| Crystal | Space group | Theory | Result |
|---|---|---|---|
| Ba<sub>4</sub>SrTe<sub>5</sub> | R-3m, No. 166 | HSE06 hybrid DFT | calculated least direct gap 2.77 eV; calculated band gap with spin-orbit coupling 2.00 eV; calculated least direct gap with spin-orbit coupling 2.49 eV |
| C<sub>14</sub>H<sub>8</sub>Cl<sub>2</sub>CuO<sub>4</sub> | P2<sub>1</sub>/c, No. 14 | HSE06 hybrid DFT | calculated least direct gap 2.76 eV |
| Na<sub>2</sub>LuWO<sub>4</sub>(PO<sub>4</sub>) | Ibca, No. 73 | HSE06 hybrid DFT | calculated least direct gap 6.46 eV; calculated band gap with spin-orbit coupling 6.44 eV; calculated least direct gap with spin-orbit coupling 6.44 eV |
| MnS<sub>6</sub>Br<sub>2</sub> | C2/m, No. 12 | HSE06 hybrid DFT | calculated least direct gap 3.00 eV |